Calculated properties

Within rigid-ion Morse (force field), ZnO (space group F-43m) (+3.38% shear strain between [110] and [001]) is found to have an energy relative to the unstrained cell of 2.865 meV/atom and a shear stress of 2.335 GPa.
monoclinic Cu2In2Te3S (space group C2) (+2.4% strain applied along the [001] axis) was studied in PBEsol, where its energy relative to the unstrained cell equals 1.838 meV/atom and its uniaxial stress, positive in tension equals 0.955 GPa.
Within PET-MAD-S 1.6 (machine-learned potential), orthorhombic tantalum niobium nitride TaNbN2 (space group Imm2) (biaxially strained by +2.4% in the (001) plane) is found to have an energy relative to the unstrained cell of 23.78 meV/atom and a mean in-plane stress, positive in tension of 14.30 GPa.
stannite CZGeS (+3% shear deformation between [001] and [100]) was studied in PBEsol+D3(BJ), where its energy relative to the unstrained cell equals 2.465 meV/atom and its shear stress equals 1.480 GPa.